DFT results

We ran PBEsol on hexagonal TaSb in P-6m2 and found that its density is 12.26 g/cm³ and its states at Fermi level is 0.14 per eV per atom.
When rhombohedral BaGaH5 in R32 is calculated with r2SCAN, the density is 3.99 g/cm³ and the cohesive energy is 2.69 eV/atom.
When trigonal Pb2SeBr2 in P-3m1 is calculated with r2SCAN+rVV10, the density is 6.66 g/cm³ and the cohesive energy is 3.24 eV/atom.
We ran r2SCAN on rhombohedral K3Pd6B2 in R-3m and found that its density is 5.80 g/cm³, its energy above competing phases is 47 meV/atom, its cohesive energy is 3.76 eV/atom and its states at Fermi level is 0.25 per eV per atom.
When triclinic Rb2U3O8(IO3)4 in P-1 is calculated with r2SCAN, the density is 5.67 g/cm³, the energy above competing phases is -22 meV/atom and the cohesive energy is 4.53 eV/atom.
We ran r2SCAN+rVV10 on monoclinic Cs2GeO3 in C2/m and found that its density is 4.50 g/cm³ and its cohesive energy is 4.27 eV/atom.
We ran r2SCAN+rVV10 on rhombohedral Rb2(BF4)(HF2) in R3m and found that its density is 2.91 g/cm³, its energy above competing phases is 63 meV/atom and its cohesive energy is 4.45 eV/atom.
When monoclinic Cs4ZnGe3Cl12 in Cm is calculated with r2SCAN+rVV10, the density is 3.43 g/cm³ and the cohesive energy is 3.29 eV/atom.
We ran rev-vdW-DF2 on TaMoSe2S2 in P-6m2 and found that its density is 6.94 g/cm³, its energy above competing phases is -3 meV/atom and its states at Fermi level is 0.47 per eV per atom.
We ran r2SCAN on tetragonal Cs2InF5 in P4/mmm and found that its density is 4.19 g/cm³, its energy above competing phases is 19 meV/atom and its cohesive energy is 3.99 eV/atom.
When orthorhombic CaSnI4 in Pmm2 is calculated with rev-vdW-DF2, the density is 4.48 g/cm³ and the energy above competing phases is 56 meV/atom.
We ran r2SCAN+rVV10 on Zr3Al2C4 in R-3m and found that its density is 5.60 g/cm³, its energy above competing phases is 66 meV/atom, its cohesive energy is 6.98 eV/atom and its states at Fermi level is 0.16 per eV per atom.
Experiment gives InGe2SbTe5 (trigonal, P-3m1) a density of 6.4356 g/cm³ (X-ray density from lattice parameters). We ran r2SCAN+rVV10 on trigonal InGe2SbTe5 in P3m1 and found that its density is 6.33 g/cm³, its energy above competing phases is 46 meV/atom, its cohesive energy is 3.04 eV/atom and its states at Fermi level is 0.33 per eV per atom.
When orthorhombic Sc4Zr4Pt7Cu in Cmmm (no spin) is calculated with r2SCAN, the density is 11.31 g/cm³, the cohesive energy is 6.19 eV/atom and the states at Fermi level is 0.742 per eV per atom.
We ran r2SCAN on hexagonal Cs2W3O9(TeO3) in P6_3 and found that its density is 6.45 g/cm³, its energy above competing phases is -10 meV/atom and its cohesive energy is 5.61 eV/atom.
As measured, LiVO3 (monoclinic, C2/c) has a density of 3.0005 g/cm³. We ran r2SCAN+rVV10 on monoclinic LiVO3 in C2/m and found that its density is 3.09 g/cm³ and its cohesive energy is 5.55 eV/atom.